Simulation summary

Q: What does DFT (LDA) give for Ta4C2Se3S (Pm) (remark: doubtful: it includes the strain energy of another functional's geometry)?
A: The enthalpy of mixing ΔH_mix from the R-3m end members Ta2CS2 and Ta2CSe2 is -0.627 meV atom⁻¹.

Task: estimate the vdW-DF-cx result for monoclinic CSSeTa2 (P2/m, No. 10) (remark: doubtful: it includes the strain energy of another functional's geometry).
Answer: enthalpy of mixing ΔH_mix from the R-3m end members Ta2CS2 and Ta2CSe2 0.167 meV atom⁻¹